DFT results

Crystal; Case; Functional; Remark; Electromechanical coupling kt² [%]
wurtzite AlN alloyed with In at 33.3% of the cation sites; (0001) thin film under +1% biaxial strain, one quasirandom Al32In16N48 supercell; DFT-PBEsol; the same calculation in r2SCAN+rVV10 missed its lab check; 6.9
wurtzite BeO alloyed with Mg at 25% of the cation sites; zero stress, one Be36Mg12O48 special quasirandom structure (SQS); r2SCAN+rVV10; not checked against measurements; 6.4
wurtzite Al0.75Sc0.25N alloyed with Y at 16.7% of the cation sites; (0001) thin film under +2% biaxial strain, one quasirandom Al28Sc12Y8N48 supercell; DFT (LDA); the same calculation in r2SCAN+rVV10 missed its lab check; 35.6
Ca/Ti co-substituted wurtzite AlN with cation-site fractions of 16.7% Ca and 16.7% Ti; (0001) thin film under 0% biaxial strain, one quasirandom Al32Ca8Ti8N48 supercell; DFT-PBEsol; the same calculation in r2SCAN+rVV10 missed its lab check; 8.9
wurtzite-type Al0.75Sc0.25N doped with calcium on 4.17% of the cation sites and oxygen on 4.17% of the anion sites; zero stress, one Al34Sc12Ca2N46O2 special quasirandom structure (SQS); hybrid DFT (HSE06); the same calculation in r2SCAN+rVV10 missed its lab check; 16.5
wurtzite AlN alloyed with B at 4.17% of the cation sites; (0001) thin film under -3% biaxial strain, one quasirandom Al46B2N48 supercell; DFT (LDA); the same calculation in r2SCAN+rVV10 missed its lab check; 3.0
Mg/Nb co-substituted wurtzite GaN with cation-site fractions of 8.33% Mg and 4.17% Nb; zero stress, one Ga42Mg4Nb2N48 special quasirandom structure (SQS); DFT (LDA); not checked against measurements; 2.6
Mg/Zr co-substituted wurtzite GaN with cation-site fractions of 8.33% Mg and 8.33% Zr; (0001) thin film under +2% biaxial strain, one quasirandom Ga40Mg4Zr4N48 supercell; r2SCAN+rVV10; not checked against measurements; 7.2
Mg/Nb co-substituted wurtzite GaN with cation-site fractions of 33.3% Mg and 16.7% Nb; zero stress, one Ga24Mg16Nb8N48 special quasirandom structure (SQS); DFT-PBEsol; not checked against measurements; 11.7
wurtzite GaN with Zn on 8.33% of the cation sites and Zr on 8.33% of the cation sites; stress-free, one quasi-random Ga40Zn4Zr4N48 cell; DFT-PBEsol; not checked against measurements; 3.5
wurtzite GaN with Zn on 4.17% of the cation sites and Nb on 2.08% of the cation sites; stress-free, one quasi-random Ga45Zn2NbN48 cell; r2SCAN+rVV10; not checked against measurements; 1.8
wurtzite GaN alloyed with Y at 16.7% of the cation sites; (0001) thin film under +3% biaxial strain, one quasirandom Ga40Y8N48 supercell; DFT (r2SCAN); not checked against measurements; 9.8
Mg/W co-substituted wurtzite GaN with cation-site fractions of 6.25% Mg and 2.08% W; zero stress, one Ga44Mg3WN48 special quasirandom structure (SQS); r2SCAN+rVV10; not checked against measurements; 2.0
wurtzite AlN with Sc on 16.7% of the cation sites; (0001) film at -3% biaxial strain, one quasi-random Al40Sc8N48 cell; DFT (LDA); the same calculation in r2SCAN+rVV10 missed its lab check; 5.1
Na/Ga co-substituted wurtzite ZnO with cation-site fractions of 4.17% Na and 4.17% Ga; zero stress, one Zn44Na2Ga2O48 special quasirandom structure (SQS); r2SCAN+rVV10; not checked against measurements; 8.8
wurtzite ZnO alloyed with Mg at 4.17% of the cation sites; zero stress, one Zn46Mg2O48 special quasirandom structure (SQS); DFT (LDA); not checked against measurements; 7.9
wurtzite GaN with Mg on 16.7% of the cation sites and Hf on 16.7% of the cation sites; (0001) film at -2% biaxial strain, one quasi-random Ga32Mg8Hf8N48 cell; DFT (LDA); not checked against measurements; 3.8
Zn/Si co-substituted wurtzite AlN with cation-site fractions of 16.7% Zn and 16.7% Si; (0001) thin film under 0% biaxial strain, one quasirandom Al32Zn8Si8N48 supercell; DFT (r2SCAN); the same calculation in r2SCAN+rVV10 missed its lab check; 3.8
wurtzite Al0.75Sc0.25N with Zn on 8.33% of the cation sites and Hf on 8.33% of the cation sites; stress-free, one quasi-random Al28Sc12Hf4Zn4N48 cell; DFT (LDA); the same calculation in r2SCAN+rVV10 missed its lab check; 26.1
Mg/Hf co-substituted wurtzite AlN with cation-site fractions of 8.33% Mg and 8.33% Hf; (0001) thin film under +1% biaxial strain, one quasirandom Al40Mg4Hf4N48 supercell; DFT-PBEsol; the same calculation in r2SCAN+rVV10 missed its lab check; 16.2
wurtzite ZnO with uncompensated vacancies on 4.17% of the O sites; stress-free, Zn48O46 cell; hybrid DFT (HSE06); not checked against measurements; 6.0
wz-AlN with Si and compensating vacancies on 12.5% and 4.17% of the cation lattice sites, respectively; zero stress, one Al40Si6N48 special quasirandom structure (SQS); DFT-PBEsol; the same calculation in r2SCAN+rVV10 missed its lab check; 7.9
wurtzite AlN alloyed with Sc at 29.2% of the cation sites; zero stress, one Al34Sc14N48 special quasirandom structure (SQS); DFT-PBEsol; the same calculation in r2SCAN+rVV10 missed its lab check; 19.7
wurtzite Al0.67Sc0.33N with substitutional Mg on 6.25% of cations, charge-compensated by N vacancies on 2.08% of the N sublattice; zero stress, one Al29Sc16Mg3N47 special quasirandom structure (SQS); DFT (LDA); the same calculation in r2SCAN+rVV10 missed its lab check; 31.5
wurtzite AlN with Sc on 8.33% of the cation sites; (0001) film at +1% biaxial strain, one quasi-random Al44Sc4N48 cell; DFT (LDA); the same calculation in r2SCAN+rVV10 missed its lab check; 14.7
wurtzite-structure AlN alloyed with In at 25% cation-site occupancy, In atoms filling entire columns along c; Al36In12N48 cell at its equilibrium lattice parameters; r2SCAN+rVV10; this method missed its lab check; 5.9
wurtzite Al0.67Sc0.33N with substitutional Zn on 18.8% of cations, charge-compensated by N vacancies on 6.25% of the N sublattice; zero stress, one Al23Sc16Zn9N45 special quasirandom structure (SQS); r2SCAN+rVV10; this method missed its lab check; 21.6
wurtzite AlN alloyed with Yb at 25% of the cation sites; zero stress, one Al36Yb12N48 special quasirandom structure (SQS); DFT (r2SCAN); the same calculation in r2SCAN+rVV10 missed its lab check; 12.4
Be/Hf co-substituted wurtzite GaN with cation-site fractions of 25% Be and 25% Hf; zero stress, one Ga24Be12Hf12N48 special quasirandom structure (SQS); DFT (r2SCAN); not checked against measurements; 7.5
wurtzite GaN alloyed with Lu at 16.7% of the cation sites; (0001) thin film under +3% biaxial strain, one quasirandom Ga40Lu8N48 supercell; DFT (LDA); not checked against measurements; 12.1
wurtzite ZnO alloyed with Be at 16.7% of the cation sites; zero stress, one Zn40Be8O48 special quasirandom structure (SQS); r2SCAN+rVV10; not checked against measurements; 6.7
wurtzite Al0.75Sc0.25N alloyed with Ga at 50% of the cation sites; zero stress, one Ga24Sc12Al12N48 special quasirandom structure (SQS); DFT (LDA); the same calculation in r2SCAN+rVV10 missed its lab check; 9.8